Calculations on P substituting for O (site 2 of 3) in KLaTi2O6 [Imm2] (1 in 24) with r²SCAN+D3(BJ)-ATM yield a net spin moment of the cell of 1 μB and a largest spin moment on one atom of 0.472 μB.

Calculations on the neutral point defect V_F in copper(III) fluoride (CuF3) [No. 182] (24-atom cell) with MVS (remark: doubtful: the cells may be in different spin or electronic states, so their differences needn't come from the stated change) yield a net spin moment of the cell of 1 μB.

Calculations on N substituting for O in Na2CdTiO4 [I-4] (1 in 16) with r²SCAN yield a net spin moment of the cell of 1 μB and a largest spin moment on one atom of 0.688 μB.

Calculations on the point defect Al_Ni (site 1 of 2) in α-nickel molybdate (1 in 4) with PBEsol+U yield a net spin moment of the cell of 5 μB and a largest spin moment on one atom of 1.617 μB.

With PBEsol+SOC, we obtain for the point defect N_O in sodium peroxide (NaO) [No. 194] (1 in 16) a net spin moment of the cell of 1.001 μB, a largest spin moment on one atom of 0.457 μB and a largest orbital moment on one atom, in size of 0.039 μB.

With TM, we obtain for the point defect Sb_Se in calcium selenite (CaSeO3) [No. 14] (1 in 8) a net spin moment of the cell of 1 μB and a largest spin moment on one atom of 0.229 μB.

Calculations on the neutral point defect Na_i in FeNa2GeS4 [No. 82] (32-atom cell) with GGA-PBEsol yield a net spin moment of the cell of 15 μB and a largest spin moment on one atom of 2.938 μB.

Calculations on the point defect Cl_Br (5-fold site) in FeNa2Br4 [No. 65] (25% Cl) with r²SCAN+rVV10 yield a net spin moment of the cell of 4 μB and a largest spin moment on one atom of 3.622 μB.

With r²SCAN, we obtain for the neutral point defect V_Ga (site 1 of 7) in AlGa7N5P3 [No. 6] (32-atom cell) (remark: doubtful: the moment doesn't fit the electron count, so bands are partly filled on this k-mesh) a net spin moment of the cell of 0.880 μB and a largest spin moment on one atom of 0.389 μB.

Calculations on the point defect Re_Ta in TaLaBa2O6 [No. 148] (1 in 4) with r²SCAN yield a net spin moment of the cell of 2 μB.

Calculations on the point defect Ga_Ge in BaB2GeO6 [No. 148] (1 in 7) with GGA-PBEsol yield a net spin moment of the cell of 1 μB and a largest spin moment on one atom of 0.049 μB.

With r²SCAN, we obtain for the neutral point defect V_Ac in SnCoAc2O6 [No. 12] (30-atom cell) (remark: not the ground state) a net spin moment of the cell of 12 μB and a largest spin moment on one atom of 3.013 μB.

With GGA-PBEsol, we obtain for the point defect S_F in FeKFCl2 [No. 123] (1 in 6) (remark: doubtful) a net spin moment of the cell of 0.000 μB and a largest spin moment on one atom of 3.343 μB.

Calculations on the point defect In_Mn (next to 3 Br and 3 Cl) in ordered MnClBr0.5I0.5 [No. 8] (1 in 8) with Hartree-Fock yield a net spin moment of the cell of 4 μB and a largest spin moment on one atom of 4.790 μB.

With r²SCAN+rVV10, we obtain for the point defect Sc_Ni in O1-nickel dioxide [No. 164] (1 in 9) a net spin moment of the cell of 1 μB and a largest spin moment on one atom of 0.112 μB.

Calculations on a neutral In vacancy (site 1 of 2) in In2Al4N5As [P3m1] (48-atom cell) with LDA (remark: doubtful) yield a net spin moment of the cell of 0.000 μB and a largest spin moment on one atom of 0.000 μB.

Calculations on Nb substituting for Pb (6-fold site) in Pb3O4 [P42/mbc] (1 in 12) with LDA (remark: doubtful) yield a net spin moment of the cell of 0.398 μB and a largest spin moment on one atom of 0.090 μB.

With r²SCAN, we obtain for the point defect N_O (site 3 of 6) in AlInMg3O6 [No. 160] (1 in 18) a net spin moment of the cell of 1 μB and a largest spin moment on one atom of 0.551 μB.

With r²SCAN+D3(BJ), we obtain for the neutral point defect V_Ta (site 1 of 2) in Ta2ZrMgO8 [No. 3] (24-atom cell) a net spin moment of the cell of 5 μB and a largest spin moment on one atom of 1.134 μB.

With r²SCAN, we obtain for a neutral F vacancy (next to 1 Sc and 1 Sn) in ScSnF5 [C2/c] (28-atom cell) a net spin moment of the cell of 1 μB and a largest spin moment on one atom of 0.302 μB.

With GGA-PBEsol, we obtain for the point defect C_N in AlY4SiNO8 [No. 14] (1 in 4) a net spin moment of the cell of 1 μB and a largest spin moment on one atom of 0.397 μB.

Calculations on the point defect Er_V in lanthanum vanadate (LaVO4) [No. 14] (1 in 4) with GGA-PBEsol yield a net spin moment of the cell of 3 μB and a largest spin moment on one atom of 2.994 μB.

With GGA-PBEsol, we obtain for the neutral point defect v_Sr (site 2 of 2) in VSr3N3 [No. 63] (28-atom cell) a net spin moment of the cell of 2 μB and a largest spin moment on one atom of 0.332 μB.

With WC, we obtain for Hg substituting for Al in LiAlSi2O6 [C222] (1 in 4) a net spin moment of the cell of 1 μB and a largest spin moment on one atom of 0.171 μB.

With r²SCAN+D3(BJ), we obtain for the neutral point defect V_Sn (site 2 of 2) in SnTiS4 [No. 156] (36-atom cell) a net spin moment of the cell of 4 μB and a largest spin moment on one atom of 0.421 μB.

Calculations on the point defect Se_Nb in ferroelectric LN [No. 161] (1 in 8) with r²SCAN yield a net spin moment of the cell of 1 μB and a largest spin moment on one atom of 0.143 μB.

Calculations on the point defect Cr_Cu in copper(I) oxide (Cu2O) [No. 224] (1 in 16) with PBEsol+U yield a net spin moment of the cell of 4.97 μB and a largest spin moment on one atom of 3.945 μB.

Calculations on the neutral point defect Cd_Sn in ordered Cd1.5Zn0.5SnO4 [No. 44] (28-atom cell) with GGA-PBEsol yield a net spin moment of the cell of 1.93 μB and a largest spin moment on one atom of 0.319 μB.

With WC, we obtain for the point defect Ga_Ge in Cs2GeF2Cl4 [No. 139] (1 in 4) (remark: doubtful) a net spin moment of the cell of 0.004 μB and a largest spin moment on one atom of 0.000 μB.

With PBEsol+D3(BJ), we obtain for the point defect Bi_Ca in brownmillerite-type dicalcium aluminate (1 in 8) a net spin moment of the cell of 1 μB and a largest spin moment on one atom of 0.221 μB.

Calculations on the neutral point defect V_Mn in ilmenite-type sodium manganese trichloride (30-atom cell) with GGA-PBEsol yield a net spin moment of the cell of 23 μB and a largest spin moment on one atom of 4.449 μB.

With GGA-PBEsol, we obtain for the point defect Nb_Hf in SnHfSr2O6 [No. 14] (1 in 4) a net spin moment of the cell of 1 μB and a largest spin moment on one atom of 0.466 μB.